Ni(PF3)2 adsorbed on NiAl(110) exposing both Al and Ni atoms by optB88-vdW//rev-vdW-DF2 (remark: the same calculation in rev-vdW-DF2 missed its lab check) -> reaction energy to form it from solid nickel and gaseous HF, PH3 and H2 -4.95 eV
H_i defect in amorphous Ga-Zn oxide, cation ratio Ga:Zn = 1:5, model 4 (150 atoms/cell) by r2SCAN meta-GGA (remark: a learned potential made the glass; not checked against measurements; the RPA puts such levels lower in energy) -> thermodynamic transition level (+1/-1) below EC (most favorable site per charge state, only hydride configurations at q = -1) -0.62 eV, thermodynamic (+1/-1) level measured downwards from the conduction band minimum, with the site optimized separately for each charge state -0.62 eV
interstitial oxygen in amorphous indium gallium zinc oxide (In:Ga:Zn = 4:2:3), at a site where it rests at charge 0 as a peroxide ion, with O bonded to Ga at 1.96 Å, In at 2.19 Å, and O bonded to In at 2.09 Å, Zn at 2.19 Å, In at 2.64 Å, Fermi level at the conduction band minimum, against ½O2 by r2SCAN meta-GGA (remark: a learned potential made the glass; not checked against measurements, and a related check on crystals missed; one site in one model; includes a lasting rearrangement of the glass) -> energy of formation for charge state -2 -0.74 eV
O atom elimination from NO2 upon gas-phase electron capture to leave the NO⁻ anion by ωB97M-V//ωB97X-D3(BJ) (remark: not checked against measurements) -> thermodynamic threshold (T = 0 K) 2.99 eV
clean Co(0001) surface, reaction Ta(NMe2)5 → C10H29N5Ta* + H* (by C-H scission; Ta(NMe2)5 = pentakis(dimethylamido)tantalum), at a gas pressure of 10 Pa, in a 0.84 nm² simulation cell by transition-state theory on optB88-vdW//r²SCAN+rVV10 (remark: r2SCAN+rVV10 missed its lab check on sticking probabilities; crowded by its periodic images) -> Arrhenius activation energy of the reaction from the adsorbed state at 250 °C 0.39 eV, log10 of the rate constant from the adsorbed state in s⁻¹ at 250 °C 8.8, lg(k_rev/s⁻¹), T = 250 °C 8.5, log10 of the reaction probability at 250 °C 0.0
3C-SiC in F-43m, Ge migration by the vacancy mechanism, path: the lowest for long-range travel, on Si's site, paired with a vacancy of Si, charge 0 by r2SCAN meta-GGA (remark: not checked against measurements) -> diffusion barrier 4.69 eV, activation volume for migration (positive when the barrier increases with pressure) 10.8 Å³, strain derivative of the migration barrier for biaxial strain in the (001) plane (tensile positive), minimum over orientations -331 meV/%, highest slope of migration energy vs. tensile biaxial strain in the (001) plane among hop orientations 34 meV/%, minimum strain derivative of the migration barrier over orientations, uniaxial stress along [110] (tensile strain positive) -176 meV/%, largest (most positive) strain coefficient of the migration energy among orientations, under uniaxial tension along [110] 53 meV/%
NiSi(010) (clean surface, Pnma indexing, b = shortest axis), I atom (bonded to Si of the surface) of intact adsorbed SiH2I2, adsorbate coverage of 0.89 per nm² by r²SCAN on r²SCAN+rVV10 geometries (remark: the thin slab distorts; the surface is metastable, as it has a lower form; partly dissociated, with a bond stretched by over 18%; at best metastable, as a reacted form is lower) -> ground-state Bader charge of I -0.45 e, net Bader charge of the core-ionized iodine atom, core-hole charge included 0.01 e, change in adsorbate Bader electron population from the ground state to the core-hole state (overestimates electron transfer) 0.63
paratellurite (TeO2), nitrogen incorporated on the oxygen sublattice by r2SCAN meta-GGA (remark: this charge state isn't settled) -> Bader charge of the N atom in charge state +5 0.52 e, Bader charge of the N atom in charge state +2 -0.41 e, Bader charge of the N atom in charge state -1 -1.50 e
bare Si(100) in the p(2×2) buckled-dimer reconstruction, reacted W(CO)6 (split into C5O5W (on Si) and CO (on Si)), adsorbate coverage of 0.85 per nm² by r²SCAN on r²SCAN+rVV10 geometries (remark: other products may be lower) -> vacuum-level shift upon adsorption (vs. the adsorbate-free surface) -0.01 eV
dissociation of FeOCl2 into FeOCl and Cl in the gas phase by B2GP-PLYP-D3(BJ)//ωB97X-D3(BJ) (remark: not checked against measurements; the double hybrid and the other functionals disagree; spin-contaminated; a ground state's spin is unsure) -> BDE at 0 K 1.29 eV
amorphous Si3N4 with 4.3 NH2 and 4.3 NH per nm², reaction N-H* + Ru(EtCp)2 → N-Ru(EtCp)* + EtCpH (Ru(EtCp)2 = bis(ethylcyclopentadienyl)ruthenium) at a full inhibitor layer of HCOOH (bound by HCOOH + NH2* → CHO2* + NH3; 4.3 per nm²), 1.16 nm² cell by rev-vdW-DF2//r²SCAN+rVV10 (remark: not checked against measurements; its edge-sharing tetrahedra may be unusually reactive; one patch of a glass that a learned potential made; the slab has a lower form) -> ETS relative to the separated reactants 1.84 eV, activation energy Ea referenced to the adsorbed state 2.82 eV, transition-state destabilization by the inhibitor (positive if raised), inhibited minus uninhibited surface at their respective best sites 0.22 eV, reaction energy from the separated reactants to the adsorbed products 0.89 eV, E(separated products) − E(separated reactants) 2.17 eV
reaction RuO(EtCp)* → RuO* + (EtCp)* on Ru(10-15) by optB88-vdW//rev-vdW-DF2 (remark: the same calculation in rev-vdW-DF2 missed its lab check; the barrier may be too low, as DFT didn't follow the whole path) -> reaction barrier measured from the adsorbed reactant 0.13 eV
GaAs(110), with one OH on each top Ga and one H on each top As, reaction O-H* + Hf(NMe2)4 → O-Hf(NMe2)3* + HNMe2 (first ligand exchange), 1.35 nm² cell by HSE06-D3(BJ)//r²SCAN+rVV10 (remark: not checked against measurements) -> ΔE_ads before reaction (negative if bound) -1.30 eV, E(separated products) − E(separated reactants) -1.49 eV, energy change from separated reactants to products still adsorbed on the surface -2.06 eV, desorption energy of the volatile product 0.57 eV
surface reaction SiIN(C(CH3)(NCH(CH3)2))(CH(CH3)2)(ads) → iPr-amd(ads) + SiI(ads) on the Co/Si termination of CoSi(100), iPr-amd: N,N'-diisopropylacetamidinate by optB88-vdW//rev-vdW-DF2 (remark: the same calculation in rev-vdW-DF2 missed its lab check; no saddle, as the path falls straight to the products) -> barrier along the proposed path, relative to the adsorbed reactant 0.08 eV
unmodified (001) face of monoclinic-phase HfO2, etch step CH3Cl(g) → CH3 (on 1 O) + Cl (on 2 Hf) (CH3Cl breaking its C-Cl bond), 1.06 nm² supercell by r²SCAN+rVV10 (remark: not checked against measurements; the surface is metastable, as it has a lower form) -> adsorption energy of the reactant in the initial state, negative when bound -0.93 eV, energy change from the separated reactants to the product -2.10 eV
cubic AlIn3As4 in P-43m, hydrogen incorporated on the arsenic sublattice, chemically ordered alloy by DD-RSH-CAM -> highest stable charge q 2 e, minimum stable charge q_min 0.00 e